{"formula": "BaLi₂Nb₂O₇", "sg": "C2/m", "xc": "r2SCAN", "occupation n_5p per Ba atom": 5.9, "Ba 5p-band center vs. VBM (occupied states) [eV]": -10.02, "occupation n_4d per Nb atom": 2.6, "Nb 4d-band center vs. VBM (occupied states) [eV]": -3.56, "occupation n_2p per O atom": 5.0, "O 2p-band center vs. VBM (occupied states) [eV]": -2.10}
{"formula": "Au₂In₃La₃", "sg": "P-62m", "xc": "r2SCAN", "occupation n_5d per La atom": 2.2, "centre of gravity of the occupied La 5d states with respect to the Fermi energy [eV]": -2.43, "occupation n_4f per La atom": 0.2, "centre of gravity of the occupied La 4f states with respect to the Fermi energy [eV]": -1.82, "occupation n_5d per Au atom": 9.5, "centre of gravity of the occupied Au 5d states with respect to the Fermi energy [eV]": -5.20}
{"formula": "CdCsF₆Ga", "sg": "Imma", "xc": "r2SCAN", "occupation n_5p per Cs atom": 6.0, "Cs 5p-band center vs. VBM (occupied states) [eV]": -5.05, "occupation n_4d per Cd atom": 9.9, "Cd 4d-band center vs. VBM (occupied states) [eV]": -4.85, "occupation n_4s per Ga atom": 0.4, "Ga 4s-band center vs. VBM (occupied states) [eV]": -5.91}
{"formula": "Ge₂La₅Rh", "sg": "Pbam", "xc": "r2SCAN", "occupation n_5d per La atom": 2.1, "centre of gravity of the occupied La 5d states with respect to the Fermi energy [eV]": -1.69, "occupation n_4f per La atom": 0.2, "centre of gravity of the occupied La 4f states with respect to the Fermi energy [eV]": -1.48, "occupation n_4d per Rh atom": 8.2, "centre of gravity of the occupied Rh 4d states with respect to the Fermi energy [eV]": -2.81}
{"formula": "In₃Ir₂Sr", "sg": "Cmcm", "xc": "r2SCAN", "occupation n_5d per Ir atom": 8.2, "centre of gravity of the occupied Ir 5d states with respect to the Fermi energy [eV]": -2.39, "occupation n_5s per In atom": 1.2, "centre of gravity of the occupied In 5s states with respect to the Fermi energy [eV]": -6.09, "occupation n_5p per In atom": 2.2, "centre of gravity of the occupied In 5p states with respect to the Fermi energy [eV]": -3.28}
{"formula": "NbIrP", "sg": "Pnma", "xc": "r2SCAN", "occupation n_4d per Nb atom": 4.4, "centre of gravity of the occupied Nb 4d states with respect to the Fermi energy [eV]": -3.14, "occupation n_5d per Ir atom": 7.9, "centre of gravity of the occupied Ir 5d states with respect to the Fermi energy [eV]": -4.19, "occupation n_3p per P atom": 3.5, "centre of gravity of the occupied P 3p states with respect to the Fermi energy [eV]": -6.13}
{"formula": "AgBa₂CuN", "sg": "P2₁/m", "xc": "r2SCAN+rVV10", "occupation n_5p per Ba atom": 6.0, "centre of gravity of the occupied Ba 5p states with respect to the Fermi energy [eV]": -13.72, "occupation n_3d per Cu atom": 9.7, "centre of gravity of the occupied Cu 3d states with respect to the Fermi energy [eV]": -3.17, "occupation n_4d per Ag atom": 9.9, "centre of gravity of the occupied Ag 4d states with respect to the Fermi energy [eV]": -5.24}
{"formula": "C₁₀H₁₀ClNO", "sg": "P2₁", "xc": "r2SCAN+rVV10", "occupation n_2p per N atom": 2.8, "N 2p-band center vs. VBM (occupied states) [eV]": -6.42, "occupation n_3p per Cl atom": 5.7, "Cl 3p-band center vs. VBM (occupied states) [eV]": -0.95}
{"formula": "O₁₀Pu₃Rb₄", "sg": "P2₁/c", "xc": "r2SCAN+U", "occupation n_4p per Rb atom": 5.9, "Rb 4p-band center vs. VBM (occupied states) [eV]": -10.43, "occupation n_6d per Pu atom": 1.6, "Pu 6d-band center vs. VBM (occupied states) [eV]": -4.10, "occupation n_5f per Pu atom": 4.8, "Pu 5f-band center vs. VBM (occupied states) [eV]": -2.44}
{"formula": "V₅Zn", "sg": "Cmmm", "xc": "r2SCAN", "occupation n_3d per V atom": 4.0, "centre of gravity of the occupied V 3d states with respect to the Fermi energy [eV]": -1.38, "occupation n_3d per Zn atom": 9.9, "centre of gravity of the occupied Zn 3d states with respect to the Fermi energy [eV]": -7.55}
{"formula": "C₁₄H₁₄BrNO₃", "sg": "P-1", "xc": "r2SCAN+rVV10", "occupation n_2p per N atom": 3.8, "N 2p-band center vs. VBM (occupied states) [eV]": -6.18, "occupation n_4p per Br atom": 5.1, "Br 4p-band center vs. VBM (occupied states) [eV]": -2.09}
{"formula": "C₁₁H₉Cl₂N₃O", "sg": "P-1", "xc": "r2SCAN+rVV10", "occupation n_2p per C atom": 2.7, "C 2p-band center vs. VBM (occupied states) [eV]": -4.78, "occupation n_1s per H atom": 0.7, "H 1s-band center vs. VBM (occupied states) [eV]": -5.49, "occupation n_2p per O atom": 4.6, "O 2p-band center vs. VBM (occupied states) [eV]": -2.98}
{"formula": "Ga₂NiTi₃", "sg": "P4/mmm", "xc": "r2SCAN", "occupation n_4p per Ga atom": 2.5, "centre of gravity of the occupied Ga 4p states with respect to the Fermi energy [eV]": -3.26}
{"formula": "K₂LaS₄Y", "sg": "P2/m", "xc": "r2SCAN+rVV10", "occupation n_3p per K atom": 6.0, "K 3p-band center vs. VBM (occupied states) [eV]": -12.55, "occupation n_5d per La atom": 1.8, "occupation n_4f per La atom": 0.2, "La 4f-band center vs. VBM (occupied states) [eV]": -0.71, "occupation n_4d per Y atom": 1.7}
{"formula": "Y2Pt9Sb", "sg": "P4/mmm", "xc": "r2SCAN", "occupation n_5p per Sb atom": 3.0, "centre of gravity of the occupied Sb 5p states with respect to the Fermi energy [eV]": -5.90}
{"formula": "Cu₆GeS₈Ti", "sg": "F-43m", "xc": "r2SCAN", "occupation n_4p per Ge atom": 2.1, "occupation n_3p per S atom": 4.8, "centre of gravity of the occupied S 3p states with respect to the Fermi energy [eV]": -3.80}
{"formula": "CrTa₅W₄", "sg": "P4/mmm", "xc": "r2SCAN", "occupation n_5d per Ta atom": 4.0, "centre of gravity of the occupied Ta 5d states with respect to the Fermi energy [eV]": -2.14, "occupation n_5d per W atom": 5.0, "centre of gravity of the occupied W 5d states with respect to the Fermi energy [eV]": -2.06, "occupation n_3d per Cr atom": 5.1, "centre of gravity of the occupied Cr 3d states with respect to the Fermi energy [eV]": -1.45}
{"formula": "InPd₄Si₃Y₂", "sg": "P-4m2", "xc": "r2SCAN", "occupation n_4d per Y atom": 2.0, "centre of gravity of the occupied Y 4d states with respect to the Fermi energy [eV]": -2.48, "occupation n_4d per Pd atom": 9.2, "centre of gravity of the occupied Pd 4d states with respect to the Fermi energy [eV]": -3.93, "occupation n_5s per In atom": 1.1, "centre of gravity of the occupied In 5s states with respect to the Fermi energy [eV]": -6.38}
{"formula": "CsIO3", "sg": "Pmn21", "xc": "r2SCAN", "occupation n_5p per Cs atom": 6.0, "Cs 5p-band center vs. VBM (occupied states) [eV]": -6.20, "occupation n_5p per I atom": 2.3, "I 5p-band center vs. VBM (occupied states) [eV]": -4.85, "occupation n_2p per O atom": 5.0, "O 2p-band center vs. VBM (occupied states) [eV]": -2.03}
{"formula": "GaNi₂Ti₂", "sg": "Immm", "xc": "r2SCAN", "occupation n_3d per Ti atom": 2.9, "centre of gravity of the occupied Ti 3d states with respect to the Fermi energy [eV]": -1.94, "occupation n_3d per Ni atom": 8.8, "centre of gravity of the occupied Ni 3d states with respect to the Fermi energy [eV]": -2.67, "occupation n_4s per Ga atom": 1.3, "centre of gravity of the occupied Ga 4s states with respect to the Fermi energy [eV]": -7.53}
{"formula": "CsO₈RuS₂", "sg": "R-3", "xc": "r2SCAN", "occupation n_2p per O atom": 4.9, "O 2p-band center vs. VBM (occupied states) [eV]": -4.88}
{"formula": "Na3LiTi2O6", "sg": "C2/m", "xc": "r2SCAN", "occupation n_3d per Ti atom": 2.0, "Ti 3d-band center vs. VBM (occupied states) [eV]": -2.79, "occupation n_2p per O atom": 5.1, "O 2p-band center vs. VBM (occupied states) [eV]": -1.80}
{"formula": "InZn₅", "sg": "Cmmm", "xc": "r2SCAN", "occupation n_3d per Zn atom": 10, "centre of gravity of the occupied Zn 3d states with respect to the Fermi energy [eV]": -7.80, "occupation n_5s per In atom": 1.6, "centre of gravity of the occupied In 5s states with respect to the Fermi energy [eV]": -5.96, "occupation n_5p per In atom": 3.3, "centre of gravity of the occupied In 5p states with respect to the Fermi energy [eV]": -3.97}
{"formula": "La2Ni7Al12", "sg": "P-6", "xc": "r2SCAN", "occupation n_3p per Al atom": 2.3, "centre of gravity of the occupied Al 3p states with respect to the Fermi energy [eV]": -3.70}
{"formula": "GeNV₃", "sg": "Cmcm", "xc": "r2SCAN", "occupation n_3d per V atom": 3.9, "centre of gravity of the occupied V 3d states with respect to the Fermi energy [eV]": -2.38, "occupation n_4s per Ge atom": 1.4, "centre of gravity of the occupied Ge 4s states with respect to the Fermi energy [eV]": -9.93, "occupation n_4p per Ge atom": 3.1, "centre of gravity of the occupied Ge 4p states with respect to the Fermi energy [eV]": -3.95}
{"formula": "Co₆InY₁₂", "sg": "Im-3", "xc": "r2SCAN", "occupation n_5p per In atom": 2.8, "centre of gravity of the occupied In 5p states with respect to the Fermi energy [eV]": -1.36}
{"formula": "PdTa₃W₂", "sg": "P4/mmm", "xc": "r2SCAN", "occupation n_5d per Ta atom": 3.9, "centre of gravity of the occupied Ta 5d states with respect to the Fermi energy [eV]": -2.60, "occupation n_5d per W atom": 5.1, "centre of gravity of the occupied W 5d states with respect to the Fermi energy [eV]": -2.34, "occupation n_4d per Pd atom": 9.1, "centre of gravity of the occupied Pd 4d states with respect to the Fermi energy [eV]": -4.18}
{"formula": "AsCeO₅Rb", "sg": "C2/c", "xc": "r2SCAN", "occupation n_4p per Rb atom": 6.0, "Rb 4p-band center vs. VBM (occupied states) [eV]": -8.33, "occupation n_5d per Ce atom": 1.4, "Ce 5d-band center vs. VBM (occupied states) [eV]": -2.61, "occupation n_4f per Ce atom": 0.9, "Ce 4f-band center vs. VBM (occupied states) [eV]": -1.05}
{"formula": "N₂PtRhSr₂", "sg": "Pmmm", "xc": "r2SCAN", "occupation n_5d per Pt atom": 8.6, "centre of gravity of the occupied Pt 5d states with respect to the Fermi energy [eV]": -3.82, "occupation n_4d per Rh atom": 8.0, "centre of gravity of the occupied Rh 4d states with respect to the Fermi energy [eV]": -2.32, "occupation n_2p per N atom": 4.3, "centre of gravity of the occupied N 2p states with respect to the Fermi energy [eV]": -4.37}
{"formula": "KO₉U₃", "sg": "Cmmm", "xc": "r2SCAN+U", "occupation n_3p per K atom": 6.0, "K 3p-band center vs. VBM (occupied states) [eV]": -13.06, "occupation n_6d per U atom": 1.6, "U 6d-band center vs. VBM (occupied states) [eV]": -3.94, "occupation n_5f per U atom": 2.4, "U 5f-band center vs. VBM (occupied states) [eV]": -2.45}
{"formula": "CaGeNiSi₂", "sg": "I4mm", "xc": "r2SCAN", "occupation n_3d per Ni atom": 8.9, "centre of gravity of the occupied Ni 3d states with respect to the Fermi energy [eV]": -2.83, "occupation n_4s per Ge atom": 1.5, "centre of gravity of the occupied Ge 4s states with respect to the Fermi energy [eV]": -8.90, "occupation n_4p per Ge atom": 3.2, "centre of gravity of the occupied Ge 4p states with respect to the Fermi energy [eV]": -3.70}
{"formula": "As₂Ca₂NRu₂", "sg": "C2/m", "xc": "r2SCAN", "occupation n_4d per Ru atom": 7.2, "centre of gravity of the occupied Ru 4d states with respect to the Fermi energy [eV]": -3.22, "occupation n_4s per As atom": 1.7, "centre of gravity of the occupied As 4s states with respect to the Fermi energy [eV]": -11.96, "occupation n_4p per As atom": 3.9, "centre of gravity of the occupied As 4p states with respect to the Fermi energy [eV]": -4.04}